First-principles data

a single Ta adatom on Cu(110) under 3% of biaxial compression by transition-state theory on RPBE with r2SCAN+rVV10's prefactor (remark: not checked against measurements; the adatom is metastable, as it's lower once it enters or rearranges the surface; the adatom is partly embedded, or the surface buckles under it) => site-to-site jump frequency per path along the second-easiest direction at 25 °C 4.1e-30 s⁻¹, site-to-site jump frequency per path along the second-easiest direction at 100 °C 1.2e-21 s⁻¹, site-to-site jump frequency per path along the second-easiest direction at 250 °C 5.3e-12 s⁻¹, site-to-site jump frequency per path along the second-easiest direction at 400 °C 1.2e-06 s⁻¹
Si(110)–SiO₂ interface, O atom (bonded to 2 Si at 1.62 to 1.66 Å with an angle of 155°; 2.9 Å from the defect's centre; 0.4 Å into the amorphous SiO2 from the interface) at a Si dangling bond (backed by two O and one Si) with added NH2 (charge 0; 1.7 Å into the amorphous SiO2 from the interface) in a stack by hybrid DFT (HSE06) (remark: one small model of the interface) => IAO atomic charge of oxygen in the electronic ground state -0.91 e
reaction Ti(N(CH3)2)3(Cp)* → Ti(N(CH3)2)3* + (Cp)* on Si/Ti-terminated C54-TiSi2(131) (axes a < b < c) by harmonic transition-state theory on rev-vdW-DF2 (remark: this method missed its lab check on barriers) => log10 kb (s⁻¹ per site, unit coverages) at 300 °C -12.2, log₁₀ of the surface reaction probability per collision from the gas phase at 300 °C 0.0
clean GaN(101̄0), surface Ga atom (bonded to 3 N, and to Cl of the adsorbate; 0.1 Å below the adsorbate-free surface's top heavy atom; Ga-N 1.82 to 1.94 Å, Ga-adsorbate Cl 2.31 Å; one of 2 alike) beside intact adsorbed Si2Cl6, surface concentration Γ = 1.01 nm⁻² by r2SCAN ΔSCF on r2SCAN+rVV10 geometries (remark: its lab check passed, but had no case like this; partly dissociated, with a bond stretched by over 18%; its calibration, in a metal, may not carry over; at best metastable, as a reacted form is lower) => binding energy Eb of the gallium 2p3/2 level with respect to the vacuum level of the surface without adsorbates (calibrated to one measured line) 1121.82 eV
amorphous In-Ga-Zn-O (In:Ga:Zn = 1:3:6), Zn atom (bonded to 4 O; 3.73 Å from the defect) (the higher in coupling of 2 such) at an O vacancy (charge 0; the missing O was bonded to 1 In, 1 Ga and 2 Zn; nearest metals Zn at 1.6 Å, Zn at 1.7 Å, In at 2.2 Å, Ga at 2.4 Å and Zn at 2.8 Å) by DFT (r2SCAN) (remark: such values missed their lab check; a learned potential made the glass) => ⁶⁷Zn quadrupolar coupling constant C_Q 21.1 MHz, asymmetry parameter η of the electric field gradient tensor 0.44
hydroxylated anatase TiO2(001), with 4.7 terminal OH per nm², C atom (in C3H8O2Ti; bonded to H, O and 2 C) of the adsorbed product of the step (O)2Ti(OiPr)2* + H2O → (O)2Ti(OH)(OiPr)* + iPrOH (earlier: Ti(OiPr)4 binds at O-H and loses OiPr as iPrOH, then the grafted group loses OiPr as iPrOH to another O-H), coverage 0.78 per nm² by r2SCAN ΔSCF on r2SCAN+rVV10 geometries (remark: not checked against measurements; the real surface's full reconstruction is left out; the product may have lower forms) => core-level C 1s binding-energy shift (relative to C bonded to H, O and 2 C in gaseous Ti(OiPr)4) -0.16 eV, initial-state part of the C 1s shift (relative to C bonded to H, O and 2 C in gaseous Ti(OiPr)4) 0.70 eV, final-state (screening) part of the C 1s shift (relative to C bonded to H, O and 2 C in gaseous Ti(OiPr)4) -0.86 eV
amorphous In-Ga-Zn-O (In:Ga:Zn = 1:4:1), O atom (bonded to 3 Ga; 1.93 Å from the defect) at an O vacancy holding two H (charge +2; as one H on metal and a hydroxyl; the missing O was bonded to 2 Ga and 1 Zn; nearest metals Ga at 1.8 Å, Ga at 1.9 Å, Zn at 2.6 Å, Ga at 2.9 Å and Ga at 3.7 Å) by DFT (r2SCAN) (remark: such values missed their lab check; a learned potential made the glass) => C_Q(¹⁷O) 5.03 MHz, asymmetry parameter η of the electric field gradient tensor 0.64
isolated slab with 6 metal-atom layers built from bulk P21/c HfO₂ in the (1̄11) orientation, with 2 H2O taken up on each face, doped with 2 N for O and 1 O vacancy per 44 Å² cell, dopants in the middle layers by r2SCAN+rVV10 (remark: not checked against measurements) => N dopant formation energy with NH₃ as the source and H₂O as the sink 3.388 eV per N
the reaction CHCCHCC* → CHCCCC* + H* on Al/Ru-terminated RuAl(110) by RPBE//rev-vdW-DF2 (remark: not checked against measurements) => reaction energy for separately adsorbed reactants and products 0.74 eV
B-Nb2O5 (C2/c), Ni on Nb's site by r2SCAN with HSE06 band edges (remark: a charge may not be stable; this method missed its lab check on levels) => zero-phonon energy for electron capture at a centre of charge -2 2.09 eV, Franck–Condon shift for electron capture at charge -2 0.98 eV, average phonon energy ⟨ħω⟩ for electron trapping at a defect of charge -2 82 meV, lower bound on the Huang–Rhys factor S for electron capture in charge state -2 12.1, classical barrier height Eb for radiationless electron capture at defect charge -2 0.31 eV, spectral width of the emission at T = 300 K (e⁻ capture, initial q = -2) 0.70 eV
displacement of one H₂O from [Ge(H₂O)₄]²⁺(aq) by H₂PO₄⁻(aq) to form [Ge(H₂PO₄)(H₂O)₃]⁺(aq), ligand, in any protonation state: phosphate by ωB97M-V/SMD//B3LYP-D4 with no outer waters (remark: this method missed its lab check; the method's mean absolute error on like measurements is 9.3 log units) => log10 of the stability constant at 25 °C 12.3, standard Gibbs free energy of reaction at 25 °C -70.2 kJ/mol
beta-Si3N4 (P63/m), Hf on Si's site next to a vacancy of N, charge +3, on the N site with 3 Si at 1.73 Å by DFT (r2SCAN) (remark: such values missed their lab check) => initial-state N 1s core-level binding energy shift relative to the pristine crystal for an atom 2.3 Å from the defect center 1.12 eV, mean initial-state N 1s binding energy shift of 2 atoms at 2.4 Å from the defect centre, relative to the pristine crystal 1.12 eV, initial-state N 1s core-level binding energy shift relative to the pristine crystal, averaged over 2 atoms at 2.7 Å from the defect center (lower value of 2 inequivalent site types at that distance) 2.10 eV, initial-state N 1s core-level binding energy shift relative to the pristine crystal for an atom 2.7 Å from the defect center (higher value of 2 inequivalent site types at that distance) 2.74 eV, mean initial-state N 1s binding energy shift of 2 atoms at 3.2 Å from the defect centre, relative to the pristine crystal 1.90 eV, mean initial-state N 1s binding energy shift of 2 atoms at 3.4 Å from the defect centre, relative to the pristine crystal 1.90 eV
Hf₀.₅Zr₀.₅O₂ (polar orthorhombic Pca2₁) doped with Be on 3.12% of the cation sublattice and charge-balanced by vacancies on 1.56% of O sites, film orientation (001), -2% biaxial strain, single quasi-random Zr₁₆Hf₁₅BeO₆₃ supercell, lowest unconstrained path located for switching 32 formula units by DFT (LDA) (remark: not checked against measurements) => polarization reversal barrier 20.6 meV per formula unit
wurtzite GaN alloyed with Zn and Zr at 8.33% and 8.33% of the cation sites, respectively, (0001) film, -2% biaxial strain, one Ga₄₀Zn₄Zr₄N₄₈ SQS by r2SCAN+rVV10 => mean Bader net atomic charge on gallium 1.67 e
the reaction Ru(hfac)2(CO)2(g) + 5/2 CH3OH(g) + 6 O2(g) → Ru(s) + 6 CO2(g) + 17/2 CO(g) + 12 HF(g), hfac: hexafluoroacetylacetonate by ωB97M(2) with measured sublimation enthalpies (remark: the same calculation in ωB97M-V missed its lab check) => ΔrH(298 K) -25.05 eV
Al(C2H5)2(MeCp) adsorbed on Al-terminated D023-ZrAl3(110) by optB88-vdW//rev-vdW-DF2 (remark: the same calculation in rev-vdW-DF2 missed its lab check on binding energies; some starts fell apart, so it may be short-lived) => harmonic Gibbs free energy of adsorption at 10 Pa and 200 °C 0.11 eV, harmonic Gibbs free energy of adsorption at 10 Pa and 300 °C 0.40 eV, harmonic Gibbs free energy of adsorption at 10 Pa and 400 °C 0.68 eV
Zn2SnO4 (P4122) with Mo on 12.5% of the Zn sites (3.1×10²¹ cm⁻³), periodic array of neutral dopants, site beside 6 O, at the undoped r2SCAN lattice, no spin-orbit coupling by DFT (r2SCAN) (remark: not checked against measurements; the valence band edge is ill-defined) => calculated mean energy of the majority-spin Mo d level in the gap above the valence band edge 1.80 eV, calculated minimum energy of the spin-majority Mo d level in the band gap, measured from the valence band maximum 1.43 eV, calculated E_top(Mo d, majority spin, in gap) − E_VBM 2.01 eV, percent occupancy of the majority-spin Mo d level in the forbidden gap 100 %, percentage of the majority-spin Mo d level in the gap residing on Mo 78 %
amorphous Ga-Zn oxide (Ga:Zn = 1:2), Ga atom (bonded to 4 O at 1.82 to 1.85 Å), defect-free, quenched sample 4 by DFT (r2SCAN) (remark: such values missed their lab check; a learned potential made the glass) => nuclear quadrupole coupling constant C_Q of ⁷¹Ga 7.5 MHz, asymmetry parameter η of the electric field gradient tensor 0.25
a-In-Zn-O (cation ratio In:Zn = 5:1), O atom (bonded to 3 In and 1 Zn; 3.09 Å from the defect) at an O vacancy holding two H (charge +2; as one H on metal and a hydroxyl; the missing O was bonded to 3 In; nearest metals In at 1.9 Å, In at 2.2 Å, In at 2.7 Å, In at 3.1 Å and In at 3.3 Å) by DFT (r2SCAN) (remark: not checked against measurements; a learned potential made the glass; without the cell's charged background, about 0.2 eV higher per unit of positive charge; with the core hole its sign may differ) => initial-state O 1s core-level shift (CLS) from the mean O binding energy in the defect-free film 0.41 eV, initial-state O 1s core-level shift (CLS) from the same atom's binding energy in the pristine structure 0.09 eV
amorphous In-Zn oxide (In:Zn = 1:2), O atom (bonded to 2 In and 2 Zn; 3.75 Å from the defect) at interstitial H (charge -1; as a hydroxyl; nearest metals Zn at 2.4 Å, Zn at 2.4 Å, In at 2.6 Å, In at 2.7 Å and Zn at 2.7 Å) by LAK on r2SCAN geometries (remark: such values missed their lab check; a learned potential made the glass; it may ionize in a larger cell; metals trap two of the electrons, and in HSE06 such forms are almost never as stable as charge +1; includes a lasting rearrangement of the glass) => C_Q(¹⁷O) -1.36 MHz
otherwise clean silicon (001)-(2×1) surface, reaction SiH2Cl* → SiH2* + Cl* (decomposition of an adsorbed fragment; the group's Cl moves to a surface Si atom that is three or more bonds from its site, and its Si atom bonds to a surface Si atom that is two bonds from its site) at the two atoms of one dimer (Si-SiH2Cl and Ge-Cl), surface cell area 2.36 nm² by rev-vdW-DF2//r2SCAN+rVV10 (remark: r2SCAN+rVV10 missed its lab check on barriers; a state with two lone dangling bonds may have a lower, spin-polarized form; the reference surface relaxed to a lower form) => reaction barrier 0.49 eV, reverse activation energy 0.75 eV
alpha-Al₂O₃, Al vacancy next to Zn at the Al position, defect charge -1, electron spin 3/2, point symmetry ~C1 by hybrid DFT (HSE06) (remark: the ground state is unsure) => spin population summed over all Al atoms -0.04 electrons, spin population summed over all O atoms 3.00 electrons, spin population summed over all Zn atoms 0.03 electrons
cubic InAs (F4̄3m, #216), Sr at the In position by DD-RSH-CAM (remark: unreliable, as a larger cell changes the relaxation energy greatly; this method missed its lab check on levels) => relaxation energy E_rel (hole capture, initial charge -1) 0.26 eV
InGaZnO₄ (R3m) containing 1.4×10²¹ cm⁻³ of Sc_Ga defects (11.1% of Ga sites), charge-neutral periodic doped supercell, Ga and Zn in different crystal layers, at the pristine r2SCAN lattice parameters by DFT (r2SCAN) (remark: not checked against measurements) => mean lattice strain Δa/a on cell relaxation 0.283 %, lattice strain Δc/c₀ at zero stress 0.324 %, in-plane lattice strain (⊥ c) on relaxing the cell 0.263 %, Δa/a per unit doping concentration 2.08 Å3, calculated lattice-strain contribution to the doping-induced band gap change -0.034 eV
amorphous Ga-Zn oxide (Ga:Zn = 2:1), O atom (of a hydroxyl; neighbours Zn at 2.03 Å (which has 4 O), Ga at 2.09 Å (5 O), Zn at 2.09 Å (4 O); H at 0.973 Å; 0.97 Å from the defect) at interstitial H (charge +1; as a hydroxyl; nearest metals Ga at 2.3 Å, Zn at 2.5 Å, Zn at 2.5 Å, Ga at 2.9 Å and Ga at 3.1 Å) by LAK ΔSCF on r2SCAN geometries (remark: a learned potential made the glass; without the cell's charged background, about 0.2 eV higher per unit of positive charge) => O 1s chemical shift in binding energy, referenced to the average of all O sites in the defect-free film 1.95 eV
zinc-blende GaAs (F4̄3m, #216), Te at the As position next to N at the As position, charge +1, Cs symmetry, local vibrational mode: the 3rd highest of 3 by HSE06 at r2SCAN's lattice => vibrational wavenumber in the harmonic approximation using a cell with 64 sites and a single k point 443 cm^-1
near-interfacial V_O defect with one H atom added, a-HfO₂ on a-InGaZn₄O₇, at a depth of 0.6 Å in amorphous InGaZn₄O₇ from interface 1 by HISS (remark: one site in one model; the defect moves or rebonds away from this site; a lower state of another sort isn't counted; a lower structure may be missing; the passivant doesn't stay bonded at the defect; a nearby site is lower; includes a wider rearrangement of the stack; its depth differs with its charge; not checked against measurements) => E_reaction (passivation, H₂ reservoir) at EF = E_midgap of amorphous InGaZn₄O₇, negative for exothermic -2.76 eV
amorphous In-Ga-Zn oxide (In:Ga:Zn = 2:1:3), Ga atom (bonded to 4 O at 1.81 to 1.88 Å), defect-free, quenched sample 7 by DFT (r2SCAN) (remark: such values missed their lab check; a learned potential made the glass) => nuclear quadrupole coupling constant C_Q of ⁷¹Ga -15.5 MHz, asymmetry parameter η of the electric field gradient tensor 0.76
the product complex of the gas-phase ligand exchange Ru(Me-amd)2(CO)2 + SiH2I2 → Ru(Me-amd)I(CO)2 + SiH2IN(C(CH3)(NCH3))(CH3), singlet; Me-amd: N,N'-dimethylacetamidinate by r2SCAN-D4//ωB97X-D3(BJ) (remark: not checked against measurements) => ΔH_298 with respect to the isolated reactants -99.8 kJ/mol
w-AlN, Zr at the Al position next to Ge at the Al position, charge +1, spin 1/2, about Cs symmetry, nucleus: Ge with 4 N at 1.85 to 1.89 Å, part of the defect, 3.35 Å from the atom with the most spin by hybrid DFT (HSE06) (remark: this charge is never the stable one) => CQ(⁷³Ge) 12.2 MHz, ηQ 0.46, Voronoi atomic spin population ρ 0.022 electrons, PAW-sphere s spin population of the atom 0.011 electrons, p-orbital spin population in the atom's PAW sphere 0.009 electrons, Nd↑ − Nd↓ in the atom's PAW sphere 0.001 electrons
In on Al's site near the interface of amorphous Al2O3 on amorphous In3GaZn2O8, 2.0 Å into the amorphous Al2O3 from interface 2, at a site bonded to 4 O, Fermi level at the VBM of amorphous In3GaZn2O8, against tetragonal In and fcc Al by HISS (remark: one site in one model; a hybrid's energy for a metal is a doubtful reference; not checked against measurements) => defect formation energy in charge state 0 4.88 eV
amorphous Al3O3N, one Kr atom, at one cell's bottleneck, in a ring of 5 Al, 2 N and 3 O atoms, centred 1.84 Å from the nearest atom of the undisturbed glass, closest contact Kr to N 2.47 Å by r2SCAN+rVV10 (remark: not checked against measurements; a learned potential made the glass; bonds of the glass change; a lower path may be missing) => Ea for permeation (highest transition state on the easiest route through the glass vs. the free gas) 6.92 eV, diffusion activation energy ED (maximum along the most favourable pathway through the glass, measured from the most stable site) 3.63 eV, ZPE-corrected minus uncorrected permeation barrier 0.03 eV